Calculations on the reaction O-H* + Ru(tmm)(CO)3 → O-Ru(CO)3(tmm·H)* (Ru(tmm)(CO)3 = tricarbonyl(trimethylenemethane)ruthenium) at a full inhibitor layer of butyl(dimethylamino)dimethylsilane (bound by SiMe2(nBu)(NMe2) + H* → SiC6H15* + C2H7N; 0.7 per nm²) on methylated amorphous SiO2 with 2.8 Si-CH3/nm² and 1.4 OH/nm² (model of SiOCH) (supercell area of 1.45 nm²) with r2SCAN+rVV10 (remark: an unconfirmed saddle; one patch of a glass that a learned potential made; the slab may have a lower form) yield a TS bond length of the reacting H–C pair of 1.93 Å, a TS bond length of the reacting Ru–O pair of 2.75 Å, a TS bond length of the reacting O–H pair of 0.98 Å and a TS bond length of the reacting Ru–C pair of 3.12 Å.